Relaxed structures from a DFT study of these cases:
- MoOCl4 adsorbed on α-cristobalite SiO2(101) with 4.9 Cl per nm²
- the reaction MoOCl4 → MoOCl4(Cl)* (in which the surface's Si-Cl bond parts, with what it took from the surface in brackets) on α-cristobalite SiO2(101) with 4.9 Cl per nm²
- the reaction Cl* + MoOCl4 → MoOCl5* (bound by one of its O in the place of that Cl) on α-cristobalite SiO2(101) with 4.9 Cl per nm²
- the reaction MoOCl4 → MoOCl4* (with its Mo=O added across a bond of the surface's Si, which opens) on α-cristobalite SiO2(101) with 4.9 Cl per nm²
- the reaction MoOCl4 → MoOCl3* + Cl* (opening one of the surface's Si-O bonds) on α-cristobalite SiO2(101) with 4.9 Cl per nm²

They can include metastable forms and reference structures, such as a clean host or a free molecule. Learned potentials proposed many of the starting structures, and made any amorphous part.

A slab (Cl12H8MoO57Si32), relaxed in r2SCAN+rVV10 with the first 40 atoms held:
110
Lattice="12.8567 0 0 -2.0524 12.6918 0 0 0 27.5" pbc="T T F"
H 7.08 2.814 6
H 3.353 5.987 6
H -0.375 9.16 6
H 8.755 12.333 6
H 1.73 0.184 6.474
H 10.859 3.357 6.474
H 7.132 6.53 6.474
H 3.405 9.703 6.474
O 5.86 1.102 7.332
O 2.133 4.275 7.332
O 11.262 7.448 7.332
O 7.535 10.621 7.332
Si 6.589 2.542 7.355
Si 2.862 5.715 7.355
Si -0.866 8.888 7.355
Si 8.264 12.061 7.355
Si 2.254 0.294 7.843
O 9.266 0.518 7.774
Si 11.383 3.467 7.843
O 5.539 3.691 7.774
Si 7.656 6.64 7.843
O 1.812 6.864 7.774
Si 3.929 9.813 7.843
O 10.942 10.037 7.774
O 0 2.816 7.898
O 9.129 5.989 7.898
O 5.402 9.162 7.898
O 1.675 12.335 7.898
Si 5.232 0.017 8.345
O 2.383 1.84 8.29
Si 1.505 3.19 8.345
O 11.512 5.013 8.29
Si 10.634 6.363 8.345
O 7.785 8.186 8.29
Si 6.907 9.536 8.345
O 4.058 11.358 8.29
O 7.806 2.577 8.414
O 4.078 5.75 8.414
O 0.351 8.923 8.414
O 9.48 12.096 8.414
Si 9.104 1.72 8.843
Si 5.376 4.891 8.845
Si 1.648 8.065 8.842
Si 10.778 11.237 8.843
O 10.408 2.674 8.866
O 6.679 5.848 8.865
O 2.952 9.02 8.865
O -0.775 12.193 8.865
O 5.263 0.643 9.838
O 1.53 3.824 9.831
O 10.664 7 9.833
O 6.945 10.158 9.835
O 8.906 1.124 10.328
O 5.189 4.283 10.327
O 1.446 7.46 10.322
O 10.581 10.632 10.323
Si 4.752 0.391 11.347
Si 1.027 3.57 11.343
Si 10.157 6.736 11.342
Si 6.437 9.907 11.343
O 0.299 2.13 11.384
O 9.42 5.298 11.351
O 5.692 8.478 11.396
O 1.959 11.651 11.384
O 5.396 11.074 11.744
O 11.035 0.623 11.812
Si 9.564 1.288 11.796
O 3.721 1.556 11.775
O 7.309 3.792 11.844
Si 5.835 4.452 11.8
O -0.014 4.724 11.772
O 3.576 6.96 11.802
Si 2.104 7.625 11.788
O 9.117 7.891 11.783
O -0.149 10.132 11.817
Si -1.621 10.797 11.792
O 9.711 2.842 12.205
O 5.983 6.011 12.189
O 2.259 9.183 12.184
O -1.47 12.355 12.187
Si 12.525 0.982 12.322
Si 8.805 4.168 12.323
Si 5.06 7.323 12.324
Si 1.339 10.497 12.323
O 5.995 0.441 12.379
O 2.279 3.641 12.358
O 11.398 6.792 12.373
O 7.677 9.975 12.372
O 8.603 0.52 12.837
Si 3.552 2.772 12.829
O 4.869 3.7 12.846
Si -0.168 5.938 12.832
O 1.144 6.873 12.837
Si 8.961 9.111 12.836
O 10.277 10.041 12.84
Si 5.241 12.282 12.804
Cl 12.478 1.592 14.247
Cl 8.815 4.848 14.225
Cl 4.992 7.912 14.256
Cl 1.303 11.108 14.25
Cl 3.236 2.078 14.694
Cl -0.417 5.246 14.707
Cl 8.686 8.442 14.715
Cl 5.003 11.496 14.662
Cl 6.647 2.335 15.249
Cl 9.445 1.162 16.125
Mo 7.339 1.084 17.04
Cl 5.173 0.354 17.237
Cl 5.929 11.822 18.051
O 7.442 2.196 18.254

A slab (Cl12H8MoO57Si32), relaxed in r2SCAN+rVV10 with the first 40 atoms held:
110
Lattice="12.8567 0 0 -2.0524 12.6918 0 0 0 27.5" pbc="T T F"
H 7.08 2.814 6
H 3.353 5.987 6
H -0.375 9.16 6
H 8.755 12.333 6
H 1.73 0.184 6.474
H 10.859 3.357 6.474
H 7.132 6.53 6.474
H 3.405 9.703 6.474
O 5.86 1.102 7.332
O 2.133 4.275 7.332
O 11.262 7.448 7.332
O 7.535 10.621 7.332
Si 6.589 2.542 7.355
Si 2.862 5.715 7.355
Si -0.866 8.888 7.355
Si 8.264 12.061 7.355
Si 2.254 0.294 7.843
O 9.266 0.518 7.774
Si 11.383 3.467 7.843
O 5.539 3.691 7.774
Si 7.656 6.64 7.843
O 1.812 6.864 7.774
Si 3.929 9.813 7.843
O 10.942 10.037 7.774
O 0 2.816 7.898
O 9.129 5.989 7.898
O 5.402 9.162 7.898
O 1.675 12.335 7.898
Si 5.232 0.017 8.345
O 2.383 1.84 8.29
Si 1.505 3.19 8.345
O 11.512 5.013 8.29
Si 10.634 6.363 8.345
O 7.785 8.186 8.29
Si 6.907 9.536 8.345
O 4.058 11.358 8.29
O 7.806 2.577 8.414
O 4.078 5.75 8.414
O 0.351 8.923 8.414
O 9.48 12.096 8.414
Si 9.104 1.718 8.844
Si 5.376 4.892 8.843
Si 1.649 8.064 8.842
Si 10.778 11.238 8.845
O 10.407 2.674 8.866
O 6.68 5.847 8.866
O 2.952 9.02 8.866
O -0.774 12.193 8.866
O 5.26 0.651 9.832
O 1.539 3.836 9.829
O 10.667 6.984 9.836
O 6.939 10.158 9.839
O 8.914 1.11 10.325
O 5.174 4.285 10.321
O 1.445 7.451 10.318
O 10.581 10.649 10.333
Si 4.756 0.377 11.339
O 0.301 2.101 11.3
Si 1.029 3.547 11.331
Si 10.165 6.728 11.347
O 9.422 5.297 11.397
O 5.708 8.461 11.389
Si 6.441 9.898 11.353
O 1.984 11.624 11.361
O 11.03 0.615 11.84
Si 9.555 1.275 11.8
O 3.706 1.519 11.779
O 7.304 3.778 11.803
Si 5.829 4.438 11.79
O -0.021 4.681 11.796
O 3.586 6.949 11.79
Si 2.109 7.604 11.782
O 9.13 7.892 11.762
O -0.144 10.14 11.812
Si -1.62 10.794 11.805
O 5.401 11.054 11.784
O 9.709 2.832 12.195
O 5.981 5.992 12.2
O 2.254 9.16 12.185
O -1.479 12.35 12.228
Si 12.532 0.989 12.283
Si 8.787 4.145 12.327
Si 5.067 7.313 12.319
Si 1.352 10.486 12.311
O 6.002 0.445 12.359
O 2.265 3.589 12.368
O 11.418 6.787 12.364
O 7.686 9.957 12.381
O 8.589 0.521 12.841
Si 3.556 2.739 12.832
O 4.869 3.672 12.831
Si -0.164 5.917 12.835
O 1.163 6.831 12.829
Si 8.972 9.093 12.835
O 10.287 10.022 12.847
Si 5.227 12.275 12.832
Cl -0.289 1.786 14.156
Cl 4.993 7.926 14.244
Cl 1.33 11.11 14.231
Cl 8.719 4.736 14.257
Cl 3.297 2.06 14.712
Cl -0.444 5.273 14.724
Cl 8.718 8.35 14.691
Cl 4.919 11.594 14.702
Cl 8.348 11.834 15.233
Cl -1.528 11.559 16.193
Cl 10.15 1.935 16.691
Mo 11.627 0.185 16.861
Cl 0.327 1.7 17.591
O 9.08 12.133 18.248

A slab (Cl12H8MoO57Si32), relaxed in r2SCAN+rVV10 with the first 40 atoms held:
110
Lattice="12.8567 0 0 -2.0524 12.6918 0 0 0 27.5" pbc="T T F"
H 7.08 2.814 6
H 3.353 5.987 6
H -0.375 9.16 6
H 8.755 12.333 6
H 1.73 0.184 6.474
H 10.859 3.357 6.474
H 7.132 6.53 6.474
H 3.405 9.703 6.474
O 5.86 1.102 7.332
O 2.133 4.275 7.332
O 11.262 7.448 7.332
O 7.535 10.621 7.332
Si 6.589 2.542 7.355
Si 2.862 5.715 7.355
Si -0.866 8.888 7.355
Si 8.264 12.061 7.355
Si 2.254 0.294 7.843
O 9.266 0.518 7.774
Si 11.383 3.467 7.843
O 5.539 3.691 7.774
Si 7.656 6.64 7.843
O 1.812 6.864 7.774
Si 3.929 9.813 7.843
O 10.942 10.037 7.774
O 0 2.816 7.898
O 9.129 5.989 7.898
O 5.402 9.162 7.898
O 1.675 12.335 7.898
Si 5.232 0.017 8.345
O 2.383 1.84 8.29
Si 1.505 3.19 8.345
O 11.512 5.013 8.29
Si 10.634 6.363 8.345
O 7.785 8.186 8.29
Si 6.907 9.536 8.345
O 4.058 11.358 8.29
O 7.806 2.577 8.414
O 4.078 5.75 8.414
O 0.351 8.923 8.414
O 9.48 12.096 8.414
Si 9.104 1.719 8.845
Si 5.376 4.891 8.845
Si 1.648 8.065 8.842
Si 10.778 11.238 8.843
O 10.408 2.674 8.866
O 6.679 5.848 8.865
O 2.953 9.02 8.865
O -0.775 12.193 8.865
O 5.261 0.644 9.837
O 1.532 3.821 9.833
O 10.661 7.001 9.833
O 6.949 10.157 9.834
O 8.907 1.126 10.331
O 5.188 4.282 10.325
O 1.446 7.462 10.322
O 10.58 10.633 10.323
Si 4.751 0.39 11.346
Si 1.03 3.567 11.345
Si 10.159 6.736 11.344
Si 6.439 9.906 11.341
O 0.3 2.129 11.387
O 9.43 5.294 11.355
O 5.697 8.476 11.399
O 1.963 11.647 11.382
O 5.396 11.075 11.731
O 11.035 0.622 11.816
Si 9.563 1.285 11.801
O 3.719 1.551 11.778
O 7.312 3.792 11.834
Si 5.838 4.449 11.797
O -0.011 4.722 11.774
O 3.579 6.962 11.798
Si 2.106 7.625 11.788
O 9.117 7.886 11.792
O -0.148 10.132 11.812
Si -1.62 10.796 11.791
O 9.708 2.838 12.215
O 5.984 6.008 12.187
O 2.259 9.182 12.189
O -1.471 12.353 12.189
Si 12.526 0.981 12.325
Si 8.805 4.167 12.324
Si 5.062 7.32 12.324
Si 1.339 10.497 12.323
O 5.997 0.443 12.376
O 2.282 3.638 12.361
O 11.405 6.795 12.369
O 7.679 9.977 12.37
O 8.602 0.512 12.84
Si 3.557 2.769 12.832
O 4.876 3.694 12.844
Si -0.165 5.937 12.831
O 1.15 6.868 12.838
Si 8.962 9.112 12.838
O 10.279 10.038 12.839
Si 5.239 12.277 12.797
Cl 8.799 4.853 14.223
Cl 1.296 11.113 14.248
Cl 12.479 1.591 14.25
Cl 4.994 7.902 14.257
Cl 4.98 11.462 14.64
Cl 3.253 2.082 14.7
Cl -0.42 5.25 14.707
Cl 8.681 8.46 14.722
Cl 6.718 2.283 15.315
Cl 9.457 0.937 16.165
Mo 7.343 0.932 17.059
Cl 5.143 0.298 17.221
Cl 5.829 11.613 18.02
O 7.493 1.992 18.314

A slab (Cl12H8MoO57Si32), relaxed in r2SCAN+rVV10 with the first 40 atoms held:
110
Lattice="12.8567 0 0 -2.0524 12.6918 0 0 0 27.5" pbc="T T F"
H 7.08 2.814 6
H 3.353 5.987 6
H -0.375 9.16 6
H 8.755 12.333 6
H 1.73 0.184 6.474
H 10.859 3.357 6.474
H 7.132 6.53 6.474
H 3.405 9.703 6.474
O 5.86 1.102 7.332
O 2.133 4.275 7.332
O 11.262 7.448 7.332
O 7.535 10.621 7.332
Si 6.589 2.542 7.355
Si 2.862 5.715 7.355
Si -0.866 8.888 7.355
Si 8.264 12.061 7.355
Si 2.254 0.294 7.843
O 9.266 0.518 7.774
Si 11.383 3.467 7.843
O 5.539 3.691 7.774
Si 7.656 6.64 7.843
O 1.812 6.864 7.774
Si 3.929 9.813 7.843
O 10.942 10.037 7.774
O 0 2.816 7.898
O 9.129 5.989 7.898
O 5.402 9.162 7.898
O 1.675 12.335 7.898
Si 5.232 0.017 8.345
O 2.383 1.84 8.29
Si 1.505 3.19 8.345
O 11.512 5.013 8.29
Si 10.634 6.363 8.345
O 7.785 8.186 8.29
Si 6.907 9.536 8.345
O 4.058 11.358 8.29
O 7.806 2.577 8.414
O 4.078 5.75 8.414
O 0.351 8.923 8.414
O 9.48 12.096 8.414
Si 9.103 1.718 8.843
Si 5.376 4.892 8.845
Si 1.65 8.064 8.845
Si 10.778 11.238 8.842
O 10.407 2.674 8.866
O 6.681 5.846 8.865
O 2.952 9.021 8.865
O -0.775 12.193 8.865
O 5.271 0.643 9.833
O 1.539 3.815 9.837
O 10.658 6.99 9.835
O 6.942 10.176 9.831
O 8.904 1.113 10.323
O 5.172 4.299 10.33
O 1.46 7.462 10.329
O 10.575 10.632 10.322
Si 4.764 0.382 11.341
Si 1.037 3.55 11.347
Si 10.157 6.73 11.345
O 5.715 8.452 11.334
Si 6.437 9.898 11.339
O 0.295 2.118 11.377
O 9.431 5.29 11.391
O 1.974 11.638 11.379
O 11.035 0.611 11.806
Si 9.56 1.268 11.791
O 3.723 1.543 11.753
O 7.303 3.789 11.803
Si 5.828 4.45 11.8
O -0.006 4.707 11.776
O 3.588 6.969 11.829
Si 2.114 7.625 11.799
O 9.118 7.883 11.781
O -0.148 10.13 11.797
Si -1.621 10.792 11.788
O 5.388 11.04 11.789
O 9.703 2.824 12.198
O 5.977 6.002 12.22
O 2.252 9.179 12.207
O -1.471 12.348 12.193
Si 12.522 0.973 12.32
Si 8.789 4.144 12.324
Si 5.083 7.338 12.314
Si 1.335 10.498 12.32
O 6.009 0.442 12.365
O 2.276 3.604 12.379
O 11.412 6.799 12.359
O 7.678 9.956 12.371
O 8.608 0.499 12.836
Si 3.565 2.741 12.829
O 4.877 3.676 12.844
Si -0.163 5.936 12.811
O 1.154 6.854 12.838
Si 8.965 9.102 12.835
O 10.281 10.032 12.836
Si 5.235 12.268 12.835
Cl 12.472 1.594 14.244
Cl 5.079 8.054 14.204
Cl 1.263 11.124 14.239
Cl 8.725 4.753 14.25
Cl 3.308 1.988 14.68
Cl -0.48 5.24 14.691
Cl 8.716 8.417 14.712
Cl 4.956 11.61 14.718
Cl 3.176 5.381 15.264
Cl 1.61 8.012 16.028
Mo 1.834 5.958 17.029
Cl 1.38 3.724 17.279
Cl -0.177 6.372 18.047
O 2.924 6.252 18.231

A slab (Cl12H8MoO57Si32), relaxed in r2SCAN+rVV10 with the first 40 atoms held:
110
Lattice="12.8567 0 0 -2.0524 12.6918 0 0 0 27.5" pbc="T T F"
H 7.08 2.814 6
H 3.353 5.987 6
H -0.375 9.16 6
H 8.755 12.333 6
H 1.73 0.184 6.474
H 10.859 3.357 6.474
H 7.132 6.53 6.474
H 3.405 9.703 6.474
O 5.86 1.102 7.332
O 2.133 4.275 7.332
O 11.262 7.448 7.332
O 7.535 10.621 7.332
Si 6.589 2.542 7.355
Si 2.862 5.715 7.355
Si -0.866 8.888 7.355
Si 8.264 12.061 7.355
Si 2.254 0.294 7.843
O 9.266 0.518 7.774
Si 11.383 3.467 7.843
O 5.539 3.691 7.774
Si 7.656 6.64 7.843
O 1.812 6.864 7.774
Si 3.929 9.813 7.843
O 10.942 10.037 7.774
O 0 2.816 7.898
O 9.129 5.989 7.898
O 5.402 9.162 7.898
O 1.675 12.335 7.898
Si 5.232 0.017 8.345
O 2.383 1.84 8.29
Si 1.505 3.19 8.345
O 11.512 5.013 8.29
Si 10.634 6.363 8.345
O 7.785 8.186 8.29
Si 6.907 9.536 8.345
O 4.058 11.358 8.29
O 7.806 2.577 8.414
O 4.078 5.75 8.414
O 0.351 8.923 8.414
O 9.48 12.096 8.414
Si 9.104 1.718 8.845
Si 5.375 4.89 8.841
Si 1.649 8.064 8.844
Si 10.78 11.24 8.838
O 10.407 2.674 8.866
O 6.679 5.846 8.866
O 2.952 9.02 8.865
O -0.774 12.195 8.865
O 5.269 0.64 9.838
O 1.533 3.816 9.837
O 10.654 7.001 9.834
O 6.947 10.161 9.838
O 8.91 1.114 10.327
O 5.168 4.27 10.314
O 1.451 7.456 10.324
O 10.587 10.633 10.316
O 9.464 5.24 11.33
Si 10.166 6.694 11.342
O 5.685 8.445 11.335
Si 6.43 9.877 11.34
Si 4.78 0.37 11.352
O 0.335 2.09 11.377
Si 1.05 3.538 11.352
O 1.999 11.622 11.383
O 11.052 0.606 11.797
Si 9.574 1.255 11.795
O 3.738 1.519 11.793
O 7.318 3.765 11.767
Si 5.845 4.427 11.772
O 0.001 4.678 11.805
O 3.58 6.933 11.808
Si 2.11 7.604 11.793
O 9.089 7.796 11.829
O -0.129 10.123 11.793
Si -1.607 10.772 11.781
O 5.396 11.029 11.787
O 9.709 2.805 12.224
O 5.997 5.986 12.159
O 2.266 9.158 12.202
O -1.474 12.319 12.223
Si 12.537 0.961 12.324
Si 8.801 4.131 12.292
Si 5.076 7.299 12.289
Si 1.356 10.481 12.32
O 6.031 0.431 12.371
O 2.305 3.608 12.364
O 11.415 6.764 12.359
O 7.666 9.901 12.381
O 8.631 0.473 12.838
Si 3.584 2.745 12.837
O 4.904 3.67 12.836
Si -0.16 5.91 12.842
O 1.154 6.842 12.839
Si 8.967 9.063 12.82
O 10.291 9.966 12.785
Si 5.254 12.251 12.839
Cl 12.48 1.617 14.234
Cl 8.715 4.829 14.188
Cl 5.079 7.923 14.212
Cl 1.293 11.104 14.241
O 8.795 8.571 14.376
Cl 3.312 2.076 14.717
Cl -0.445 5.255 14.726
Cl 4.988 11.571 14.717
Cl 8.971 11.238 15.467
Cl -1.415 8.945 15.569
Mo 9.206 9.025 16.145
Cl 9.337 6.85 16.841
Cl 7.011 9.011 16.803
Cl 9.858 9.844 18.182

A slab (Cl12H8MoO57Si32), relaxed in r2SCAN+rVV10 with the first 40 atoms held:
110
Lattice="12.8567 0 0 -2.0524 12.6918 0 0 0 27.5" pbc="T T F"
H 7.08 2.814 6
H 3.353 5.987 6
H -0.375 9.16 6
H 8.755 12.333 6
H 1.73 0.184 6.474
H 10.859 3.357 6.474
H 7.132 6.53 6.474
H 3.405 9.703 6.474
O 5.86 1.102 7.332
O 2.133 4.275 7.332
O 11.262 7.448 7.332
O 7.535 10.621 7.332
Si 6.589 2.542 7.355
Si 2.862 5.715 7.355
Si -0.866 8.888 7.355
Si 8.264 12.061 7.355
Si 2.254 0.294 7.843
O 9.266 0.518 7.774
Si 11.383 3.467 7.843
O 5.539 3.691 7.774
Si 7.656 6.64 7.843
O 1.812 6.864 7.774
Si 3.929 9.813 7.843
O 10.942 10.037 7.774
O 0 2.816 7.898
O 9.129 5.989 7.898
O 5.402 9.162 7.898
O 1.675 12.335 7.898
Si 5.232 0.017 8.345
O 2.383 1.84 8.29
Si 1.505 3.19 8.345
O 11.512 5.013 8.29
Si 10.634 6.363 8.345
O 7.785 8.186 8.29
Si 6.907 9.536 8.345
O 4.058 11.358 8.29
O 7.806 2.577 8.414
O 4.078 5.75 8.414
O 0.351 8.923 8.414
O 9.48 12.096 8.414
Si 9.103 1.718 8.842
Si 5.376 4.892 8.845
Si 1.649 8.065 8.844
Si 10.777 11.238 8.842
O 10.407 2.674 8.866
O 6.68 5.847 8.866
O 2.953 9.02 8.866
O -0.775 12.193 8.866
O 5.272 0.641 9.834
O 1.536 3.811 9.84
O 10.663 6.989 9.836
O 6.943 10.185 9.828
O 8.9 1.107 10.32
O 5.174 4.304 10.332
O 1.458 7.459 10.327
O 10.572 10.629 10.32
Si 4.766 0.37 11.34
Si 10.168 6.716 11.347
O 5.723 8.43 11.285
Si 6.438 9.884 11.329
O 0.308 2.112 11.39
Si 1.044 3.548 11.355
O 9.452 5.27 11.38
O 1.974 11.628 11.371
O 11.04 0.602 11.79
Si 9.562 1.252 11.786
O 3.723 1.526 11.758
O 7.313 3.792 11.797
Si 5.834 4.439 11.803
O 0.006 4.703 11.794
O 3.581 6.965 11.83
Si 2.104 7.622 11.801
O 9.117 7.858 11.786
O -0.151 10.12 11.792
Si -1.625 10.781 11.787
O 5.379 11.006 11.804
O 9.701 2.805 12.204
O 5.968 5.992 12.239
O 2.253 9.176 12.204
O -1.473 12.336 12.197
Si 12.522 0.964 12.319
Si 8.802 4.135 12.32
Si 5.084 7.331 12.275
Si 1.332 10.492 12.315
O 6.014 0.423 12.361
O 2.293 3.602 12.376
O 11.418 6.789 12.364
O 7.674 9.928 12.365
O 8.616 0.469 12.825
Si 3.573 2.728 12.83
O 4.895 3.649 12.841
Si -0.163 5.925 12.84
O 1.149 6.859 12.845
Si 8.965 9.08 12.835
O 10.276 10.015 12.831
Si 5.237 12.247 12.837
Cl 5.123 8.16 14.135
Cl 12.449 1.575 14.245
Cl 8.741 4.754 14.242
Cl 1.255 11.119 14.233
Cl 3.311 1.984 14.683
Cl -0.461 5.253 14.715
Cl 8.707 8.408 14.716
Cl 4.956 11.615 14.729
Cl 3.085 5.41 15.197
Cl 2.321 8.259 16.298
Cl 5.956 5.638 16.499
Mo 3.979 6.758 16.82
Cl 5.222 8.542 17.544
O 3.416 6.09 18.219
